DFT results

| compound | case | theory | remark | core-level In 3d binding-energy shift (relative to its element's mean in the defect-free film) [eV] |
|---|---|---|---|---|
| a-InGaO (In:Ga = 3:1) | In atom (with a share of the trapped electrons; neighbours O at 2.18, 2.23, 2.25, 2.26 and 2.34 Å; nearest metal In at 2.78 Å; 1.97 Å from the defect) at an O vacancy with one H 2.3 Å away (charge -1; as H on metal; the missing O was bonded to 3 In; the metals nearest to the vacant site are In at 1.3 Å, In at 2.0 Å, In at 2.5 Å, In at 3.7 Å and In at 3.8 Å) | LAK ΔSCF on r2SCAN geometries | not checked against measurements; a learned potential made the glass; the structure isn't a minimum in HSE06; it may ionize in a larger cell; metals trap two of the electrons, and in HSE06 such forms are almost never as stable as charge +1; without the cell's charged background, about 0.2 eV higher per unit of positive charge | -0.34 |